DFT results

According to r²SCAN+U, CuMnTeO6 (space group P42nm) has a modulus of rigidity (G) of 73.5 GPa, a Young's modulus E of 196 GPa, a Poisson's coefficient ν of 0.33, a ρ_calc of 6.07 g/cm^3, a bulk modulus of 188 GPa and a universal anisotropy factor AU of 0.60.
According to r²SCAN+rVV10, ZrSnS3 (space group Pnma) has a modulus of rigidity (G) of 20.5 GPa, a Young's modulus E of 50.8 GPa, a Poisson's coefficient ν of 0.24, a ρ_calc of 4.24 g/cm^3, a bulk modulus of 30.3 GPa and a universal anisotropy factor AU of 1.3. Measurements on it find a density of 4.302 g/cm³ (orthorhombic, calculated from X-ray cell).